First-principles data

formula	symmetry	case	functional	remark	result
IrCo₂Ni(112̄0) slab	P6̄m2, No. 187	5.2 Å thick film	HSE03	-	mean density of states in a window of roughly ±0.2 eV centred on E_F 0.369 states/eV per atom; near-E_F spin polarization -5.56 %; maximum site-projected spin moment 2.250 μB
Ti4WCo3	P4/mmm	(110) surface, 4.3 Å film	BEEF-vdW	-	mean density of states in a window of roughly ±0.2 eV centred on E_F 1.005 states/eV per atom
NiGeP₃	Cc, No. 9	-	HISS	-	mean density of states in a window of roughly ±0.2 eV centred on E_F 0.253 states/eV per atom
VB₂	-	(10-11) film, thickness ≈ 8 Å, Ta substituted for the outermost V	DFT-r2SCAN	-	mean density of states in a window of roughly ±0.2 eV centred on E_F 0.280 states/eV per atom
Sc₂RhGeSi(0 0 1) slab	C2/m, No. 12	8.4 Å thick film	DFT-PBEsol	-	mean density of states in a window of roughly ±0.2 eV centred on E_F 0.550 states/eV per atom
half-Heusler YbPtSb	-	-	SOGGA	-	mean density of states in a window of roughly ±0.2 eV centred on E_F 0.722 states/eV per atom; average Fermi velocity 4.658 10⁵ m/s
Mg₂Ru₂P(1 0 0) slab	P4/mbm, No. 127	12.0 Å thick film	r2SCAN+SOC	-	mean density of states in a window of roughly ±0.2 eV centred on E_F 0.370 states/eV per atom
Hf5Ru6Sn	Immm	(001) surface, 13.6 Å film	DFT-PBEsol	-	mean density of states in a window of roughly ±0.2 eV centred on E_F 0.545 states/eV per atom
BaRu₂Ge₂(1 0 0) slab	Fddd, No. 70	7.9 Å thick film	DFT-HSE06	-	mean density of states in a window of roughly ±0.2 eV centred on E_F 0.334 states/eV per atom
SrRhAuGa₂(1 1 0) slab	P4/nmm, No. 129	8.7 Å thick film	rev-vdW-DF2	doubtful	mean density of states in a window of roughly ±0.2 eV centred on E_F 0.452 states/eV per atom
Pt₂SnBi(1 0 0) slab	Pmmn, No. 59	8.4 Å thick film	MS-PBEl	doubtful	mean density of states in a window of roughly ±0.2 eV centred on E_F 0.559 states/eV per atom
Rh₃Co₄(112̄0) slab	R3̄m, No. 166	5.2 Å thick film	r2SCAN+rVV10	-	mean density of states in a window of roughly ±0.2 eV centred on E_F 0.779 states/eV per atom; near-E_F spin polarization -61.01 %; maximum site-projected spin moment 2.216 μB
FeCoNi	-	(001) film, thickness ≈ 11 Å, indices referred to the ordered cell, Al substituted for the outermost Fe	DFT-HSE06	doubtful	mean density of states in a window of roughly ±0.2 eV centred on E_F 0.255 states/eV per atom
Mn₃Co₇(1 0 1) slab	P4/mmm, No. 123	4.8 Å thick film	DFT-PBEsol	not the ground state; doubtful	mean density of states in a window of roughly ±0.2 eV centred on E_F 1.239 states/eV per atom; near-E_F spin polarization -17.50 %; maximum site-projected spin moment 2.841 μB
TaNb₂Mo₃(0 1 0) slab	Amm2, No. 38	4.8 Å thick film	HSEsol	-	mean density of states in a window of roughly ±0.2 eV centred on E_F 0.535 states/eV per atom
CrRuIrGa	F4̄3m, No. 216	-	PBEsol+SOC	not the ground state	mean density of states in a window of roughly ±0.2 eV centred on E_F 0.430 states/eV per atom; maximum site-projected spin moment 2.133 μB; largest single-atom μ_orb (magnitude) 0.036 μB
NbReS4	P-1	sheet, 2 layers	DFT (LDA)	-	mean density of states in a window of roughly ±0.2 eV centred on E_F 0.356 states/eV per atom
Pt6Ag5	C2/m	(100) surface, 14.7 Å film	vdW-DF-C09	-	mean density of states in a window of roughly ±0.2 eV centred on E_F 0.826 states/eV per atom
Mg₂Pt₄Pd₂B(1 0 1) slab	I4/mmm, No. 139	18.6 Å thick film	v2-sregTM	-	mean density of states in a window of roughly ±0.2 eV centred on E_F 0.491 states/eV per atom
Sb4SeTe5	Imm2	(100) surface, 4.3 Å film	r2SCAN+D4	doubtful	mean density of states in a window of roughly ±0.2 eV centred on E_F 0.342 states/eV per atom
CaMg₂Cu₂	C2/m, No. 12	-	rev-vdW-DF2	-	mean density of states in a window of roughly ±0.2 eV centred on E_F 0.421 states/eV per atom
Ca₃ZnAl₃Ge₂	P6̄2m, No. 189	-	DFT-HSE06	-	mean density of states in a window of roughly ±0.2 eV centred on E_F 0.266 states/eV per atom
CaPtGa₂	-	(010) film, slab thickness of about 10 Å	DFT (LDA)	-	mean density of states in a window of roughly ±0.2 eV centred on E_F 0.477 states/eV per atom
B19 TiPd(1 0 0) slab	Pmma, No. 51	11.3 Å thick film	DFT-r2SCAN	-	mean density of states in a window of roughly ±0.2 eV centred on E_F 1.251 states/eV per atom
Nb6Mo	C2/m	(100) surface, 15.3 Å film	DFT-PBEsol	-	mean density of states in a window of roughly ±0.2 eV centred on E_F 1.115 states/eV per atom
orthorhombic SrNbO₃(0 0 1) slab	-	5.7 Å thick film	DFT-r2SCAN	doubtful	mean density of states in a window of roughly ±0.2 eV centred on E_F 0.422 states/eV per atom
Ca₆Pd₅Ag	-	(010) film, parent-cubic {110} orientation, with a thickness of about 15 Å	DFT-HSE06	doubtful	mean density of states in a window of roughly ±0.2 eV centred on E_F 0.292 states/eV per atom
Sc₆Sn₂N	Fm3̄m, No. 225	-	HSE12	-	mean density of states in a window of roughly ±0.2 eV centred on E_F 0.768 states/eV per atom
IrRh₂NiAl₄(101̄0) slab	R3̄m, No. 166	6.0 Å thick film	HISS	-	mean density of states in a window of roughly ±0.2 eV centred on E_F 0.198 states/eV per atom
CrCo₃	P6₃/mmc, No. 194	-	DFT (LDA)	-	mean density of states in a window of roughly ±0.2 eV centred on E_F 1.199 states/eV per atom; maximum site-projected spin moment 0.002 μB
eta-AuSn₄(0 1 0) slab	Ccce, No. 68	5.9 Å thick film	vdW-DF-C09	doubtful	mean density of states in a window of roughly ±0.2 eV centred on E_F 0.539 states/eV per atom
ZrTiSn	-	(001) film, slab thickness of about 8 Å, surface indexed in the ordered cell	DFT (LDA)	-	mean density of states in a window of roughly ±0.2 eV centred on E_F 1.458 states/eV per atom; maximum site-projected spin moment 0.000 μB